Computed values

At the optB88-vdW//r2SCAN+rVV10 level, the reaction [C2H3O2]* + HfI4 → I* + [C2H3O2]HfI3* at a full inhibitor layer of acetic acid (bound by AcOH → C2H3O2* + ½ H2; 7.6 per nm²) on pristine Ru(0001) (surface cell area 1.57 nm²) (remark: not checked against measurements; a chelated product may be lower; a product has no bond to the surface, and might desorb) shows a reaction energy (from the separated reactants to the adsorbed products) of -1.51 eV. According to rev-vdW-DF2, the reaction Mo(C2H5)F3* → Mo(C2H5)F2* + F* on Mo(110) (remark: this method puts whole depositions too far uphill) has a reaction energy (each species adsorbed separately) of -0.04 eV.